low-density amorphous InGaZnO$_4$ (5.53 g/cm³), O atom (bonded to 1 In, 1 Ga and 2 Zn; 3.33 Å from the defect) at interstitial H (charge -1; as H on metal; nearest metals Zn at 1.6 Å, Zn at 1.7 Å, In at 3.2 Å, In at 3.4 Å and Zn at 3.4 Å)
functional: HSE06 on r2SCAN geometries
remark: such values missed their lab check; a learned potential made the glass; usually not the lowest form at this charge
quadrupole coupling C_Q of ¹⁷O: 1.34 MHz